We ran DFT (PBEsol) on CaRu2S5O [Cm] and found that its density ρ is 4.817 g/cm^3, its mean nearest-neighbour (NN) spacing is 2.155 Å, its unit-cell parameter a is 6.234 Å, its length of lattice vector b is 10.42 Å, its cell length c is 4.445 Å and its conventional-cell β is 91.97 degrees.

When NaBiSTe [R3m] is calculated with hybrid DFT (HSE06), the density ρ is 5.769 g/cm^3, the mean nearest-neighbour (NN) spacing is 2.943 Å, the unit-cell parameter a is 4.240 Å, the cell length c is 21.72 Å and the mean Na-site bond distance (CN = 6) is 3.122 Å.